crystal	symmetry	functional	result
orthorhombic AgHg2BS4	Pmn21, #31	r2SCAN	elastic constant C11 90.9 GPa; elastic constant C12 52.5 GPa; elastic constant C13 48.1 GPa; elastic constant C22 97.1 GPa; elastic constant C23 51.0 GPa; elastic constant C33 117 GPa
BaCu2Al5	Immm	r2SCAN	plasma energy ħω_p 4.66 eV; square root of the mean-square Fermi velocity 8.00 ×10⁵ m/s; ρλ 19.0 ×10⁻¹⁶ Ω m²; ħω_p,min 4.00 eV; maximum plasma frequency 5.60 eV; ρ0λ along the best axis 14.0 ×10⁻¹⁶ Ω m²
tetragonal NdScSb	I4/mmm, #139	r²SCAN+rVV10	electric field gradient Vzz at Sc -2.41 ×10²¹ V/m²; EFG asymmetry (Sc) 0.20; unsigned quadrupole coupling constant (QCC) of Sc 12.8 MHz; highest-frequency Sc NQR line 2.74 MHz; electric field gradient Vzz at Sb 0.39 ×10²¹ V/m²; EFG asymmetry (Sb) 0.00
orthorhombic TiTa6Nb5	Immm, #71	r2SCAN	D(EF) 1.33 per eV per atom
monoclinic SrPt2SnSb	P21/m, #11	r2SCAN	Im ε_inter at ħω = 3 eV 6.3; Im ε_inter at ħω = 5 eV 6.7
triclinic AgCu2RuF8	P-1, #2	r2SCAN	electron density-of-states effective mass 2.8 m_0; effective DOS Nc (T = 300 K) 1.2e+20 cm⁻³; gap to the next-higher conduction band in the same spin channel 0.19 eV; energy of the opposite-spin conduction band minimum above the CBM 1.79 eV; effective mass of holes 2.7 m_0; DOS effective mass m*_DOS (holes) 3.0 m_0
monoclinic Fr2Cd2Te2S	C2/m, #12	r²SCAN+rVV10 shifted to the HSE06 gap	refractive index approximately perpendicular to (001) at a wavelength of 589 nm 2.50; index of refraction at 4° to the a-axis for a wavelength of 589 nm 2.52; refractive index n along [010] at λ = 589 nm 2.67
monoclinic NiMnV2O7	C2, #5	r²SCAN+U	volume 12 A^3/atom
tetragonal Rh4Zn2GaSn	P4/mmm, #123	r2SCAN	reflectivity (450 nm) 47 %; reflectivity (550 nm) 52 %; reflectivity (633 nm) 50 %; reflectivity (650 nm) 50 %
tetragonal Ni8In	I4/mmm, #139	r2SCAN	volume 11 A^3/atom
hexagonal Pd2TiIn	P63/mmc, #194	r2SCAN	ρλ along the worst axis 42.2 ×10⁻¹⁶ Ω m²
rhombohedral ordered Li2Se0.8S0.2	R-3m, #166	r2SCAN	ΔHf -1.4 eV per atom
monoclinic CsCuPaTe4	P21/m, #11	HSE06	theoretical Eg 0.0 eV
tetragonal Mn3Pd12Cu	P4/mmm, #123	r2SCAN	D(EF) 0.88 per eV per atom
hexagonal Sc4SiC2Sb	P-6m2, #187	r2SCAN	optical absorption per unit volume of a small spherical particle in water between 400 and 700 nm 19 μm²/μm³; optical absorption per unit volume of a small spherical particle in water between 700 and 1350 nm 4.9 μm²/μm³
orthorhombic SrGaZr2N4	Cmcm, #63	r2SCAN	electric field gradient Vzz at Sr -2.30 ×10²¹ V/m²; EFG asymmetry (Sr) 0.21; unsigned quadrupole coupling constant (QCC) of Sr 17.0 MHz; highest-frequency Sr NQR line 2.82 MHz; electric field gradient Vzz at Ga 2.36 ×10²¹ V/m²; EFG asymmetry (Ga) 0.91